Simulation summary

At the DFT (r2SCAN) level, a magnesium interstitial defect (Mg_{i}) in zinc-blende ZnS (space group No. 216) shows a nearest-neighbour distance d_NN of Mg (neighbour: S), charge +2 of 2.34 Å.